Computed values

According to rev-vdW-DF2, CCO(ads) on O-precovered Mo(110) with an O areal density of 10.7 × 10^14 cm⁻² (cell cross-section 1.12 nm^2) (remark: the layer has a lower arrangement that the search missed) has a shortest bond from adsorbate C to surface Mo of 2.15 Å, a C-C bond length within the adsorbate of 1.33 Å and a C-O bond length within the adsorbate of 1.16 Å.
According to rev-vdW-DF2, the Mo$_2$N(001) slab (β phase, Mo/N termination) with CH$_2$NC adsorbed (remark: the program warned about an electronic state) has a shortest bond from adsorbate C to surface Mo of 2.06 Å, a shortest bond from adsorbate N to surface Mo of 2.13 Å, a longest C-N bond length within the adsorbate of 1.42 Å and a longest C-H bond length within the adsorbate of 1.10 Å.